Computed values

| formula | space group | system | method | energy of formation [eV/atom] |
|---|---|---|---|---|
| trigonal V₂TlCs₃O₆F₂ | #164 | - | BEEF-vdW | -2.40 |
| orthorhombic ReW₃B₄ | #44 | - | r2SCAN | -0.29 |
| hexagonal Ba₅P₃Cl | #193 | - | r2SCAN+rVV10 | -1.58 |
| Cs3YF6 | Fm-3m | - | r2SCAN | -3.53 |
| tetragonal BeN₂H₄ | #122 | - | r2SCAN | -0.60 |
| monoclinic Cd₄SiS₆ | #9 | - | r2SCAN+rVV10 | -0.80 |
| tetragonal AlRbSi | #129 | - | PBE | -0.06 |
| trigonal TiRb₂F₆ | #164 | - | r2SCAN | -3.55 |
| CaIn2S4 | Fd-3m | - | r2SCAN | -1.19 |
| monoclinic CuBa₂O₂I | #12 | - | PBE | -1.80 |
| Mg3Rh8In4Sn3 | P4/mmm | no spin | r2SCAN | -0.58 |
| hexagonal Be₂Hf | #191 | - | r2SCAN | -0.20 |
| cubic Al₂PtNi | #225 | - | r2SCAN | -0.85 |
| PrIr4B4 | P42/n | - | r2SCAN | -0.62 |
| LaLuSb2 | R-3m | - | r2SCAN+rVV10 | -1.36 |
| orthorhombic HfScF₇ | #65 | - | r2SCAN | -4.12 |
| rhombohedral LuNaO₂ | #166 | - | r2SCAN | -3.06 |
| L21 InAg₂Sc | - | - | PBE | -0.32 |
| tetragonal AlCuTe₂ | #122 | - | r2SCAN | -0.42 |
| trigonal V₆C₂N | #162 | - | r2SCAN | -0.75 |
| orthorhombic TlBF₄ | #62 | - | r2SCAN+rVV10 | -2.84 |
| monoclinic CaSr₂TeO₆ | #12 | - | r2SCAN | -2.61 |
| orthorhombic ScS₂ | #71 | - | PBE | -1.50 |
| tetragonal PaCBr | #129 | - | r2SCAN+D4 | -1.14 |